free sheet of graphene, one impact of a neutral 25 eV Ar atom, normal incidence, impact parameters 1.10 and 1.11 Å to two top-layer C atoms, slab at 0 K, depth measured from the topmost host atom, positive inward by r²SCAN molecular dynamics (remark: one trajectory, not a mean) → kinetic energy of the projectile (at 1.2 fs) 25.02 eV, kinetic energy of the projectile (at 7.1 fs) 24.61 eV, kinetic energy of the projectile (at 13.2 fs) 21.55 eV, kinetic energy of the projectile (at 20.2 fs) 10.59 eV, kinetic energy of the projectile (at 22 fs) 7.58 eV, kinetic energy of the projectile (at 48.9 fs) 1.31 eV
clean (111) surface of platinum, one impact of a neutral 6.8 eV Xe atom, 45° off-normal incidence, aimed along a line 1.09 Å from one top-layer Pt atom and 1.00 Å from another, substrate temperature 0 K, depths relative to the highest substrate atom, negative above it by r²SCAN molecular dynamics (remark: one trajectory, not a mean) → kinetic energy of the projectile (at 1.3 fs) 6.85 eV, kinetic energy of the projectile (at 24 fs) 6.89 eV, kinetic energy of the projectile (at 44.4 fs) 6.91 eV, kinetic energy of the projectile (at 64.9 fs) 6.78 eV, kinetic energy of the projectile (at 85.7 fs) 6.34 eV, kinetic energy of the projectile (at 107.9 fs) 4.50 eV
clean (110) surface of tungsten, one impact of a neutral 35 eV Ar atom, incidence: normal, aim offset: 0.1 Å from the highest W, impact parameters: 0.10 Å (W, top) and 1.48 Å (W, 2.1 Å below top), slab: 0 K, depth origin: highest host atom (negative = above) by r²SCAN molecular dynamics (remark: one trajectory, not a mean) → kinetic energy of the projectile (at 33 fs) 14.23 eV, kinetic energy of the projectile (at 40.4 fs) 16.75 eV, kinetic energy of the projectile (at 47.6 fs) 17.15 eV, kinetic energy of the projectile (at 54.7 fs) 17.22 eV
m-HfO2(-111) fluorinated to 18.3 F atoms/nm², one impact of a neutral 35 eV Ar atom, incident along the normal, aimed at a point 0.1 Å from the highest Hf atom, on a line that passes 0.54 Å from F 1.8 Å above the top and 0.10 Å from Hf at the top, slab at 0 K, depths below the host's highest atom, negative above it by r²SCAN molecular dynamics (remark: one trajectory, not a mean) → kinetic energy of the projectile (at 36 fs) 5.92 eV, kinetic energy of the projectile (at 49.5 fs) 3.65 eV, kinetic energy of the projectile (at 78.9 fs) 4.38 eV, kinetic energy of the projectile (at 106.6 fs) 4.89 eV, kinetic energy of the projectile (at 146.3 fs) 4.99 eV, kinetic energy of the projectile (at 172.2 fs) 4.98 eV
clean (0001) surface of ruthenium, one impact of a neutral 5 eV H atom, incidence: normal, aim offset: 0.1 Å from the highest Ru, impact parameters: 0.10 Å (Ru, top) and 1.48 Å (Ru, 2.0 Å below top), slab: 0 K, depth origin: highest host atom (negative = above) by r²SCAN molecular dynamics (remark: one trajectory, not a mean; leaves out the loss to the electrons, which may be larger) → kinetic energy of the projectile (at 10.3 fs) 5.92 eV
Si(100)-(2×1), with one F on each dimer atom, one impact of a neutral 5 eV H atom, incident along the normal, on a line that passes 1.31 Å from Si 2.5 Å below the top and 0.63 Å from Si 3.9 Å below the top, slab at 0 K, depths below the host's highest atom, negative above it by r²SCAN molecular dynamics (remark: one trajectory, not a mean) → kinetic energy of the projectile (at 0.3 fs) 5.01 eV, kinetic energy of the projectile (at 2.3 fs) 5.00 eV, kinetic energy of the projectile (at 4.4 fs) 4.96 eV, kinetic energy of the projectile (at 6.4 fs) 4.95 eV, kinetic energy of the projectile (at 8.5 fs) 5.04 eV, kinetic energy of the projectile (at 10.5 fs) 5.16 eV
rearranged form of amorphous SiO2 with F, one impact of a neutral 25 eV H atom, incident along the normal, aimed at a point 0.1 Å from the highest Si atom, on a line that passes 0.89 Å from F 0.8 Å above the top and 0.10 Å from Si 0.4 Å below the top, slab at 0 K, depths below the host's highest atom, negative above it by r²SCAN molecular dynamics (remark: one trajectory, not a mean; a learned potential made the glass) → kinetic energy of the projectile (at 0.1 fs) 25.01 eV, kinetic energy of the projectile (at 1 fs) 24.97 eV, kinetic energy of the projectile (at 2 fs) 24.66 eV, kinetic energy of the projectile (at 2.9 fs) 23.34 eV, kinetic energy of the projectile (at 3.8 fs) 20.39 eV, kinetic energy of the projectile (at 4.9 fs) 11.40 eV
clean (110) surface of molybdenum, one impact of a neutral 15 eV Ar atom, 0° off normal, aimed 0.1 Å from the center of the most open top-layer hollow, initial line of flight 1.56 and 1.72 Å from two top Mo atoms, T_sub = 0 K, depth w.r.t. the uppermost host atom (+ below, − above) by r²SCAN molecular dynamics (remark: one trajectory, not a mean) → kinetic energy of the projectile (at 1.3 fs) 15.03 eV, kinetic energy of the projectile (at 8.9 fs) 14.99 eV, kinetic energy of the projectile (at 16.6 fs) 14.63 eV, kinetic energy of the projectile (at 24.4 fs) 13.48 eV, kinetic energy of the projectile (at 32.9 fs) 9.86 eV, kinetic energy of the projectile (at 41.6 fs) 3.34 eV
structurally rearranged amorphous Si3N4 surface bearing NH2 and NH groups, one impact of a neutral 25 eV Ar atom, incident along the normal, on a line that passes 1.12 Å from N 4.2 Å below the top and 0.41 Å from Si 5.2 Å below the top, slab at 0 K, at the moment of the greatest force on the projectile by r²SCAN molecular dynamics (remark: the total energy wasn't well conserved; one trajectory, not a mean; a learned potential made the glass) → kinetic energy of the projectile 13.27 eV
1L-MoS2, one impact of a neutral 25 eV Xe atom, normal incidence, impact parameters 1.44 and 1.89 Å to two top-layer S atoms, slab at 0 K, depth measured from the topmost host atom, positive inward by r²SCAN molecular dynamics (remark: one trajectory, not a mean) → kinetic energy of the projectile (at 65.5 fs) 4.74 eV, kinetic energy of the projectile (at 108 fs) 0.09 eV, kinetic energy of the projectile (at 184.4 fs) 4.16 eV, kinetic energy of the projectile (at 205.6 fs) 6.18 eV, kinetic energy of the projectile (at 226.4 fs) 7.14 eV, kinetic energy of the projectile (at 265.9 fs) 7.42 eV